Computed values

| crystal | symmetry | theory | result | experiment |
|---|---|---|---|---|
| Na5AgP2 | Pmn21, no. 31 | r²SCAN | density 2.59 g/cm³; energy above competing phases 26 meV/atom; cohesive energy 2.30 eV/atom | - |
| L21 Ru2FeSi | - | r²SCAN | density 9.38 g/cm³; energy above competing phases -75 meV/atom; cohesive energy 5.94 eV/atom; states at Fermi level 0.51 per eV per atom | - |
| LiIn5P4Te2 | R3m, no. 160 | r²SCAN | density 4.76 g/cm³; energy above competing phases 77 meV/atom; cohesive energy 3.07 eV/atom; states at Fermi level 0.09 per eV per atom | - |
| CaBi2 | Cmmm, no. 65 | r2SCAN+rVV10 | density 8.25 g/cm³; energy above competing phases 22 meV/atom; cohesive energy 3.04 eV/atom; states at Fermi level 0.34 per eV per atom | - |
| Ni12B3P | Pm | GGA-PBEsol | density 8.38 g/cm³; energy above competing phases 13 meV/atom; states at Fermi level 0.61 per eV per atom | - |
| Mn4FeAl5Si5 | I4mm | r²SCAN | density 5.13 g/cm³; energy above competing phases 31 meV/atom; cohesive energy 4.20 eV/atom; states at Fermi level 0.07 per eV per atom | - |
| columbite NiNb2O6 | - | r2SCAN+U | density 5.61 g/cm³; energy above competing phases -41 meV/atom | - |
| CdZnSb4 | F222 | r2SCAN+rVV10 | density 6.30 g/cm³; energy above competing phases 45 meV/atom; cohesive energy 2.38 eV/atom | - |
| Na3Al3W2O12 | Ia-3d, no. 230 | r²SCAN | density 5.15 g/cm³; energy above competing phases 41 meV/atom; cohesive energy 5.86 eV/atom | - |
| CuNi3O4 | Cmmm, no. 65 | r2SCAN+U | density 6.79 g/cm³; energy above competing phases 35 meV/atom | - |
| ilmenite-type MnSnO3 | R-3 | r2SCAN+U | density 6.08 g/cm³; energy above competing phases 1 meV/atom | - |
| LiBe5NOF12 | P1 | r2SCAN+rVV10 | density 2.25 g/cm³; energy above competing phases 22 meV/atom; cohesive energy 4.99 eV/atom | - |
| BPH4 | P31, no. 144 | r2SCAN+rVV10 | density 1.11 g/cm³; energy above competing phases 21 meV/atom; cohesive energy 3.35 eV/atom | - |
| InSn4Sb7 | P21/m | r2SCAN+rVV10 | density 6.87 g/cm³; energy above competing phases 38 meV/atom; cohesive energy 3.01 eV/atom; states at Fermi level 0.39 per eV per atom | - |
| CuZn2Te2I | P3m1, no. 156 | r²SCAN | density 5.63 g/cm³; energy above competing phases 47 meV/atom; cohesive energy 2.54 eV/atom | - |
| LiSc2O3 | Immm | r²SCAN | density 3.91 g/cm³; energy above competing phases 37 meV/atom; cohesive energy 6.23 eV/atom; states at Fermi level 0.25 per eV per atom | - |
| HfNb | Pm-3m, no. 221 | r²SCAN | density 11.08 g/cm³; energy above competing phases 148 meV/atom; cohesive energy 6.25 eV/atom; states at Fermi level 1.36 per eV per atom | - |
| MgNbB4 | P6/mmm | r²SCAN | density 4.71 g/cm³; energy above competing phases 31 meV/atom; cohesive energy 5.98 eV/atom; states at Fermi level 0.26 per eV per atom | - |
| NaPd3Hg4Tl | P6/mmm, no. 191 | r²SCAN | density 11.08 g/cm³; energy above competing phases 5 meV/atom; cohesive energy 2.16 eV/atom; states at Fermi level 0.28 per eV per atom | - |
| Fe2Ge3 | P-4c2 | r²SCAN | density 7.82 g/cm³; cohesive energy 4.09 eV/atom | - |
| Cu26OTe20 | Pm, no. 6 | r²SCAN | density 7.22 g/cm³; energy above competing phases 43 meV/atom; cohesive energy 3.25 eV/atom; states at Fermi level 0.42 per eV per atom | - |
| Sc3RuC4 | Immm, no. 71 | r²SCAN | density 5.13 g/cm³; energy above competing phases -93 meV/atom; cohesive energy 6.69 eV/atom; states at Fermi level 0.33 per eV per atom | - |
| Bi2MoO6 | Aea2, no. 41 | HSE | density 7.85 g/cm³; energy above competing phases -4 meV/atom | Bi2MoO6 (koechlinite, Pca21): density 8.281 g/cm³ (X-ray density) |
| KLiO | Cmce, no. 64 | r²SCAN | density 2.36 g/cm³; energy above competing phases 8 meV/atom; cohesive energy 3.32 eV/atom | - |
| Sr4Ta3VO12 | P4/mnc, no. 128 | r²SCAN | density 7.35 g/cm³; energy above competing phases 29 meV/atom; cohesive energy 6.68 eV/atom; states at Fermi level 0.13 per eV per atom | - |
| PrNi5P2 | Immm, no. 71 | r²SCAN | density 7.73 g/cm³; energy above competing phases 13 meV/atom; states at Fermi level 0.74 per eV per atom | - |
| Bi2CoMnO6 | R3, no. 146 | r2SCAN+U | density 8.66 g/cm³; energy above competing phases 28 meV/atom | - |
| Cu5Te4 | P3m1, no. 156 | r²SCAN | density 6.70 g/cm³; energy above competing phases 77 meV/atom; cohesive energy 3.18 eV/atom; states at Fermi level 0.25 per eV per atom | - |
| ZrNb2C3 | P63/mmc, no. 194 | r²SCAN | density 7.22 g/cm³; energy above competing phases 102 meV/atom; cohesive energy 7.57 eV/atom; states at Fermi level 0.29 per eV per atom | - |
| Ni2GaAl2 | P3m1, no. 156 | r²SCAN | density 5.94 g/cm³; energy above competing phases -8 meV/atom; cohesive energy 4.45 eV/atom; states at Fermi level 0.24 per eV per atom | - |
| HfPd4Al | I4/mmm, no. 139 | r²SCAN | density 11.49 g/cm³; energy above competing phases 11 meV/atom; cohesive energy 5.29 eV/atom; states at Fermi level 0.17 per eV per atom | - |
| Y3IrO6 | R-3, no. 148 | r²SCAN | density 6.83 g/cm³; energy above competing phases 78 meV/atom; cohesive energy 6.70 eV/atom | - |